Compound; Space group; Theory; net magnetization [μB per atom]
TaNi5Te2; I4/mmm; r2SCAN; 0.00
Sn₅Au₆; C2/c, monoclinic; r2SCAN; 0.00
LiMgHf2B5; P-3m1; r2SCAN; 0.00
GaBe₂CuTe₄; I4̄, tetragonal; r2SCAN; 0.00
Al₂Pt₂Mg; P3̄m1, trigonal; HSE06; 0.00
PdZn; Pnma; r2SCAN; 0.00
Ba24Sb7(BO3)8Cl; Cm; HSEsol; 0.00
LuRbCs₂H₆; Amm2, orthorhombic; r2SCAN; 0.00
PdSb₃₂O₄₇; P1, triclinic; HSEsol; 0.00
CoBa₂KN₃; P2₁/m, monoclinic; r2SCAN; 0.00
InCdAgSe₃; Cm, monoclinic; r²SCAN+rVV10; 0.00
TaSnS₃; P1̄, triclinic; r²SCAN+rVV10; 0.00
AsP₃; P2₁/m, monoclinic; r²SCAN+rVV10; 0.00
Al₂Ge₂TeO₁₀; P4₂/mnm, tetragonal; r²SCAN+rVV10; 0.00
Ru₂NiLa₄Si; Pm, monoclinic; r²SCAN+rVV10; 0.00
BaHfS3; Pnma; r2SCAN; 0.00